First-principles data

r2SCAN predicts that a scandium-on-vanadium substitution in VN (vanadium nitride) (space group P-6m2) (remark: not checked against measurements) has a solution energy of Sc relative to bulk Sc and bulk V of 1.14 eV.